First-principles data

Ag2In2SeS3 in C2, +0.5% (001) biaxial strain by HSE => lowest zone-centre optic mode frequency (negative when imaginary) 35.74 cm⁻¹
Ga5As4Sb in Cm by r²SCAN => lowest zone-centre optic mode frequency (negative when imaginary) 59.36 cm⁻¹
In2Ga5N4As3 in Cm by LDA => computed band gap E_g 0.0 eV
CaPdH6 in R-3m by HSE => computed minimum vertical band gap 3.561 eV